DFT results

Pt3SeS5 (Cm, monoclinic), sheet, 2 ML; mTASK (remark: doubtful); ionisation energy: 5.53 eV
AgCa2LiCl6 (R3, rhombohedral), neutral Ag(i), 30-atom simulation cell; DFT (r2SCAN) (remark: doubtful: the cell isn't fully relaxed); total spin magnetic moment of the cell: 0.894 μB; largest single-site spin moment (m_max): 0.218 μB
C15 Ir2Sc (Fd-3m, cubic), Hf(Sc), 1 out of 8; DFT-PBEsol (remark: doubtful: the average over energy may be far from the value at the Fermi level itself, and can even change the other way); density of states within about 0.4 eV of the Fermi energy: 0.785 states/eV per atom
Pt4NiAg (P4/mmm), (110) surface, 7.8 Å film; DFT (r2SCAN); net magnetic moment μ: 0.29 Bohr magnetons per atom
InAl5P4Sb2 (P3m1), neutral Al-on-Sb antisite (next to 1 Al and 3 In), 48-atom cell; DFT (r2SCAN); mean radial shift ⟨Δr⟩ of the defect's first neighbours (negative if inward): -0.120 Å; largest displacement of a host atom: 0.237 Å
Cu5Ag2Ni (R3m, rhombohedral); DFT (r2SCAN); density of states within about 0.4 eV of the Fermi energy: 0.438 states/eV per atom; near-EF spin polarization: -26.29 %; largest single-site spin moment (m_max): 0.436 μB
Ti4Nb4Rh (I4/mmm), neutral Nb-on-Ti antisite, 27-atom cell, from the pure elements; BLYP (remark: doubtful: it includes the strain energy of another functional's geometry); formation enthalpy: 0.11 eV
CuYBC (P4/nmm, tetragonal); DFT (LDA); theoretical band gap: 0.00 eV